Computed values

amorphous In-Zn-O with In:Zn = 2:1, In atom (bonded to 4 O; 3.04 Å from the defect) at an O vacancy (charge +2; the missing O was bonded to 3 In and 1 Zn; nearest metals In at 2.3 Å, Zn at 2.4 Å, In at 2.7 Å, In at 2.8 Å and In at 3.0 Å) by r²SCAN (remark: such values missed their lab check, which had only other elements; a learned potential made the glass; includes a lasting rearrangement of the glass) → quadrupole coupling C_Q of ¹¹⁵In -284 MHz, field-gradient asymmetry η 0.83
amorphous In-Zn-O with In:Zn = 5:1, In atom (neighbours O at 2.15, 2.16, 2.18, 2.23 and 2.45 Å; H at 1.82 Å; nearest metal Zn at 3.06 Å; 1.82 Å from the defect) at an O vacancy holding one H (charge -1; as H on metal; the missing O was bonded to 3 In; nearest metals In at 1.7 Å, In at 1.9 Å, In at 2.3 Å, Zn at 3.0 Å and In at 3.8 Å) by LAK on r2SCAN geometries (remark: such values missed their lab check, which had only other elements; a learned potential made the glass; it may ionize in a larger cell; metals trap two of the electrons, and in HSE06 such forms are almost never as stable as charge +1) → quadrupole coupling C_Q of ¹¹⁵In 170 MHz, field-gradient asymmetry η 0.61